{"compound": "Pt4Mo5", "space_group": "I4/mmm", "system": "neutral missing Pt atom, 27 atoms/cell", "method": "LDA", "DOS near EF (about ±0.4 eV) [states/eV per atom]": 0.879}
{"compound": "Pt4LaCa", "space_group": "F-43m", "system": "neutral missing Pt atom, 24 atoms/cell", "method": "r²SCAN", "DOS near EF (about ±0.4 eV) [states/eV per atom]": 0.561}
{"compound": "NbMoN", "space_group": "P3m1", "system": "Pb substituting for Nb, 1 in 9", "method": "GGA-PBEsol", "DOS near EF (about ±0.4 eV) [states/eV per atom]": 0.616}
{"compound": "GaFeMn2", "space_group": "P4/mmm", "method": "GGA-PBEsol", "DOS near EF (about ±0.4 eV) [states/eV per atom]": 0.887, "electron spin polarization in an energy window around EF [%]": 13.62, "largest local magnetic moment (spin contribution) [μB]": 1.914}